DFT results

Boltzmann equation in PET-OMat, on a structure that the potential relaxed and DFT didn't gives orthorhombic URb2O4 (Pbam) (temperature: 300) a coherence (tunnelling) conductivity normalised to total κ_L at 300 K (BTE, MLIP force constants) of 6 %, a relative contribution of four-phonon processes to the scattering of heat-carrying modes at 300 K, from the Boltzmann transport equation with a machine-learned potential of 11 % and a mean free path above which phonons carry half of the heat at 300 K (Boltzmann transport, machine-learned potential) of 5.9 nm.